Simulation summary

- (0001)-oriented crystalline SiO2 (α-quartz) with 9.7 geminal surface hydroxyls per nm², C atom (bonded to 3 H and In; one of 3 alike) of intact adsorbed InMe3, at a coverage of 0.70/nm²: HSE06 ΔSCF on r²SCAN+rVV10 geometries (remark: not checked against measurements) core-level C 1s binding-energy shift (relative to C bonded to 3 H and In in gaseous InMe3) -0.74 eV
- amorphous HfO2 (6.7 F nm⁻²), ligand transfer F* + HI → I* + HF, which hands I to a top Hf atom (originally bonded to 5 F and 1 O), 1.19 nm² surface cell: r²SCAN+rVV10 (remark: one patch of a glass that a learned potential made; the surface is metastable, as it has a lower form) length of the new I-Hf bond in the product 3.51 Å
- conversion of the ring species cyclo[CCH2CH2CHCHCHCH2CH]* to cyclo[CCCH2CH2CHCHCHCH2]* with release of H* onto Rh(211): harmonic transition-state theory on optB88-vdW//rev-vdW-DF2 (remark: the same calculation in rev-vdW-DF2 missed its lab check on barriers) log10 of the forward rate constant in s⁻¹ (200 °C) 9.1, log10 of the forward rate constant in s⁻¹ (300 °C) 9.8, log10 of the forward rate constant in s⁻¹ (400 °C) 10.3, log10 of the backward rate constant in s⁻¹ (300 °C, per site at unit coverages) 4.2
- pristine p(2×2)-reconstructed Si(100) with buckled dimers, C atom (bonded to 3 H and N; one of 6 alike) of intact adsorbed Al(NMe2)3, at a coverage of 0.85/nm²: PBEsol ΔSCF on r²SCAN+rVV10 geometries (remark: its lab check passed, but had no case like this) core-level C 1s binding energy (from the vacuum level of the adsorbate-free surface, calibrated to one measured line) 290.75 eV
- MoOI4 adsorbed on the Si-terminated (112) surface of tetragonal MoSi2: RPBE//rev-vdW-DF2 (remark: the same calculation in rev-vdW-DF2 missed its lab check; the surface itself rearranges; some starts fell apart, so it may be short-lived) adsorption energy (negative if bound) -2.41 eV, formation energy (against Mo(s), HI(g), H2O(g) and H2(g)) -3.31 eV
- gas-phase IrO2Br2 fragmenting into IrO2Br and atomic bromine: B2GP-PLYP-D3(BJ)//ωB97X-D3(BJ) (remark: not checked against measurements; spin-contaminated) bond dissociation energy at 0 K 0.55 eV
- beta-Si3N4, H-Si pair (H_i–Si_N), charge -1, spin 1/2, on the N site with 3 Si at a mean 1.74 Å, about C1 symmetry, nucleus: N with 3 Si at 1.72 to 1.77 Å, 3.63 Å from the atom with the most spin: HSE06 hybrid DFT (remark: this charge is never the stable one) net p spin on the atom (in its PAW sphere) 0.016 electrons
- hcp Ru(0001) / Zr-terminated P6/mmm Zr4Al3(10-10) junction, bottom-up, matched 14:3 in-plane cells, ≤ 2.3% lattice strain, aligned close-packed directions: r2SCAN meta-GGA (remark: this method missed its lab check; an idealized interface; a lower structure may exist) work of adhesion (between the lower Ru and the upper Zr4Al3) 4.57 J/m²